Calculated properties

K₂Na₃Cd₅O₅F₅ (No. 99) by HSE06 hybrid DFT -> calculated smallest valence-to-conduction band separation at the same k-point 2.61 eV
Mg3BN3 (P63/mmc) by HSE06 hybrid DFT -> calculated smallest valence-to-conduction band separation at the same k-point 2.53 eV
K₂CoO₃ (No. 63) by r2SCAN+rVV10 -> calculated smallest valence-to-conduction band separation at the same k-point 1.02 eV
NiMnVO₅ (No. 15) by r2SCAN+U -> calculated smallest valence-to-conduction band separation at the same k-point 1.13 eV
CsYTe2 (P63/mmc) by r2SCAN+rVV10 -> calculated smallest valence-to-conduction band separation at the same k-point 2.36 eV
NiFe2O4 (R3m) by r2SCAN+U -> calculated smallest valence-to-conduction band separation at the same k-point 2.09 eV
RbGaSb₂ (No. 138) by r2SCAN+rVV10 -> calculated smallest valence-to-conduction band separation at the same k-point 1.32 eV
cesium nickel ferrocyanide (No. 225) by r2SCAN+rVV10 -> calculated smallest valence-to-conduction band separation at the same k-point 3.13 eV